Calculated properties

DFT-PBEsol gives a (001) slab of Ca8PN4 [F-43m] (film thickness 10.5 Å) a ⟨dNN⟩ of 2.389 Å, a vertical distance between the film's topmost and bottommost nuclei of 8.249 Å and a smallest interatomic separation of 2.328 Å.
DFT-r2SCAN gives As at the Si position (As_Si) in CaRh2GaSi [I4mm] (1 of 5 replaced) a substitution energy of 0.05 eV.